Computed values

V_O–H complex near the a-Hf0.5Zr0.5O2/a-SiO2 interface, 0.3 Å into the amorphous Hf0.5Zr0.5O2 from interface 1 | HSE06 (remark: one site in one model; a metastable level; the passivant doesn't stay bonded at the defect; includes a wider rearrangement of the stack; this method missed its lab check) | (+3/+2) charge transition level above the VBM of amorphous Hf0.5Zr0.5O2: 4.89 eV | (+2/+1) charge transition level above the VBM of amorphous Hf0.5Zr0.5O2: 0.28 eV